| Compound | Space group | Case | Functional | Remark | ZPE-uncorrected site energy measured from the r2SCAN-preferred hydrogen site (coordination of 2 Ir and 2 Si) [eV] |
|---|---|---|---|---|---|
| IrSi | Pnma | interstitial H, another low site, H next to 3 Ir and 2 Si, 1.75 Å from the nearest ideal Ir site | DFT (r2SCAN) | not checked against measurements | 0.03 |